Computed values

Compound & System & Method & Remark & Nuclear quadrupole coupling constant C_Q of ¹⁷O [MHz] \\
\hline
amorphous InGaZnO$_{4}$ with a low mass density of 4.75 g cm⁻³ & O atom (bonded to 2 In and 1 Zn; 3.49 Å from the defect) at interstitial H (charge -1; as H on metal; nearest metals Ga at 1.7 Å, Zn at 1.8 Å, Ga at 3.1 Å, In at 3.4 Å and In at 3.5 Å) & HSE06 on r2SCAN geometries & such values missed their lab check; a learned potential made the glass; usually not the lowest form at this charge & 4.39 \\